am-In2O3, In atom (bonded to 5 O; 3.16 Å from the defect) at interstitial H (charge -1; as H on metal; nearest metals In at 1.8 Å, In at 1.9 Å, In at 3.2 Å, In at 3.3 Å and In at 3.4 Å)
functional: DFT (r2SCAN)
remark: such values missed their lab check, which had only other elements; a learned potential made the glass; usually not the lowest form at this charge; includes a lasting rearrangement of the glass
nuclear quadrupole interaction constant C_Q(¹¹⁵In): 250 MHz
η (EFG): 0.74

InGaZnO4 quenched into the amorphous state at 3 K ps⁻¹, In atom (bonded to 6 O; 3.11 Å from the defect) at an O vacancy holding two H (charge 0; as two H on metals; the missing O was bonded to 2 In and 1 Ga; nearest metals Ga at 1.9 Å, In at 2.0 Å, In at 2.5 Å, Zn at 3.1 Å and Ga at 3.4 Å)
functional: HSE06 on r2SCAN geometries
remark: such values missed their lab check, which had only other elements; a learned potential made the glass
nuclear quadrupole interaction constant C_Q(¹¹⁵In): 225 MHz

In-Ga-Zn oxide (amorphous, 10:1:1 metal atomic ratio), In atom (bonded to 5 O; 2.14 Å from the defect) at an O vacancy (charge +2; the missing O was bonded to 4 In; nearest metals In at 2.1 Å, In at 2.4 Å, In at 2.6 Å, In at 2.6 Å and Zn at 3.4 Å)
functional: LAK on r2SCAN geometries
remark: such values missed their lab check, which had only other elements; a learned potential made the glass
nuclear quadrupole interaction constant C_Q(¹¹⁵In): 189 MHz

amorphous In-Ga-Zn oxide (In:Ga:Zn = 4:1:1), In atom (bonded to 6 O at 2.09 to 2.34 Å), defect-free, quenched sample 4
functional: DFT (r2SCAN)
remark: such values missed their lab check, which had only other elements; a learned potential made the glass
nuclear quadrupole interaction constant C_Q(¹¹⁵In): -163 MHz
η (EFG): 0.39

In-Ga-Zn oxide (amorphous, 3:1:1 metal atomic ratio), In atom (bonded to 5 O; 3.54 Å from the defect) at an O vacancy (charge +2; the missing O was bonded to 2 In and 2 Zn; nearest metals In at 2.2 Å, In at 2.3 Å, Zn at 2.4 Å, Zn at 2.8 Å and Zn at 3.0 Å)
functional: DFT (r2SCAN)
remark: such values missed their lab check, which had only other elements; a learned potential made the glass
nuclear quadrupole interaction constant C_Q(¹¹⁵In): -120 MHz
η (EFG): 0.70

amorphous In-Ga-Zn oxide (In:Ga:Zn = 2:1:1), In atom (bonded to 6 O at 2.10 to 2.44 Å), defect-free, quenched sample 4
functional: r2SCAN with semicore states
remark: such values missed their lab check, which had only other elements; a learned potential made the glass
nuclear quadrupole interaction constant C_Q(¹¹⁵In): -188 MHz

In-Ga-Zn oxide (amorphous, 4:2:3 metal atomic ratio), In atom (with a share of the trapped electrons; neighbours O at 2.11, 2.11 and 2.23 Å; nearest metal In at 2.80 Å; 2.76 Å from the defect) at interstitial H (charge -1; as a hydroxyl; nearest metals In at 2.6 Å, In at 2.7 Å, In at 2.8 Å, In at 2.8 Å and Zn at 3.1 Å)
functional: HSE06 on r2SCAN geometries
remark: such values missed their lab check, which had only other elements; a learned potential made the glass; it may ionize in a larger cell; metals trap two of the electrons, and in HSE06 such forms are almost never as stable as charge +1; includes a lasting rearrangement of the glass
nuclear quadrupole interaction constant C_Q(¹¹⁵In): -351 MHz
η (EFG): 0.61

a-InZnO (In:Zn = 1:3), In atom (bonded to 6 O; 3.97 Å from the defect) at an O vacancy holding two H (charge +2; as one H on metal and a hydroxyl; the missing O was bonded to 1 In and 3 Zn; nearest metals Zn at 2.0 Å, Zn at 2.3 Å, Zn at 2.4 Å, In at 2.4 Å and Zn at 3.2 Å)
functional: HSE06 on r2SCAN geometries
remark: such values missed their lab check, which had only other elements; a learned potential made the glass
nuclear quadrupole interaction constant C_Q(¹¹⁵In): -101 MHz

a-InZnO (In:Zn = 2:1), In atom (bonded to 6 O; 2.82 Å from the defect) at an O vacancy holding two H (charge +2; as one H on metal and a hydroxyl; the missing O was bonded to 4 In; nearest metals In at 2.1 Å, In at 2.2 Å, In at 2.7 Å, In at 3.1 Å and In at 3.5 Å)
functional: HSE06 on r2SCAN geometries
remark: such values missed their lab check, which had only other elements; a learned potential made the glass
nuclear quadrupole interaction constant C_Q(¹¹⁵In): -160 MHz

a-InGaO (In:Ga = 3:1), In atom (bonded to 6 O; 3.94 Å from the defect) at interstitial H (charge +1; as a hydroxyl; nearest metals Ga at 2.3 Å, In at 2.6 Å, In at 2.8 Å, In at 3.0 Å and In at 3.0 Å)
functional: LAK on r2SCAN geometries
remark: such values missed their lab check, which had only other elements; a learned potential made the glass
nuclear quadrupole interaction constant C_Q(¹¹⁵In): 157 MHz